First-principles data

At the TM level, MoPt2 [C2/m] shows a DOS within ~0.4 eV of EF of 0.601 states/eV per atom.
At the hybrid DFT (HSE06) level, the (11-20) surface of FeCo3Ni2 [P3m1] (6.1 Å film) shows a DOS within ~0.2 eV of EF of 0.232 states/eV per atom, a spin polarization near the Fermi level of 12.16 % and a highest spin moment of any atom of 3.358 μB.
At the DFT (r2SCAN) level, the (110) surface of Ti5TaCo4 [P4/mmm] (6.3 Å film) (remark: doubtful) shows a magnetic moment of 0.0 μ_B/atom.
At the AM05 level, Sc4Ni4GaSi3 [P2/m] (remark: doubtful: it includes the strain energy of another functional's geometry) shows a formation energy referenced to the Imma phases of ScNiGa and ScNiSi of 3.999 meV/atom.
According to optB88-vdW, Sc-site Nb (Nb(Sc)) in Sc2Zn3In3 [Pmmm] (25% Nb) has a DOS within ~0.4 eV of EF of 0.384 states/eV per atom.
According to HSE12, Ti-site Mn (Mn(Ti)) in Ti3IrPdIn3 [P-6] (1 in 9) has a highest spin moment of any atom of 4.453 μB.
At the DFT (LDA) level, Ti-site Ta (Ta(Ti)) in Ruddlesden-Popper strontium orthotitanate [I4/mmm] (1 in 9) (remark: doubtful: it includes the strain energy of another functional's geometry) shows a substitutional energy of 0.8 eV.
According to DFT (PBEsol), Ti4CuGaN2 [P-6m2] has a DOS within ~0.4 eV of EF of 0.568 states/eV per atom.
At the DFT (r2SCAN) level, the (110) surface of Mg3Au2In [Pmc21] (11.9 Å film) shows a vacuum work function of 3.9 eV.
According to DFT (r2SCAN), Pt6AuCu5 [Immm] has a cell parameter a of 3.906 angstrom, a b-axis length of 7.359 angstrom and a cell length c of 11.68 angstrom.
At the hybrid DFT (HSE06) level, a thin (001)-oriented layer of FeCo6Ni2 (about 10 Å thick (on the ordered crystal's own axes)) shows a DOS within ~0.2 eV of EF of 0.275 states/eV per atom, a spin polarization near the Fermi level of -17.05 % and a highest spin moment of any atom of 3.153 μB.
According to N12, a thin (10-11)-oriented layer of hafnium diboride (about 15 Å thick, with Zr for the outermost Hf) has a vacuum work function of 3.8 eV.
According to rev-vdW-DF2, an ultrathin sheet of chromium thiophosphate [C2/m] (2 layers) has a valence band maximum below the vacuum level of 5.8 eV.
At the DFT (r2SCAN) level, Rh substituting for Ti in rock-salt TiC [Fm-3m] (1 in 16) shows a DOS within ~0.4 eV of EF of 0.222 states/eV per atom.
At the MACE-MPA-0 (machine-learned potential) level, a neutral Ti vacancy in ZrTiPd [P4/mmm] (54-atom cell, from the pure elements) shows an E_f of 2.0 eV.
According to DFT (r2SCAN), InGaTe5 [Cmc21] (remark: doubtful: it includes the strain energy of another functional's geometry) has a formation energy referenced to the Cmc21 phases of Ga2Te5 and In2Te5 of 3.410 meV/atom.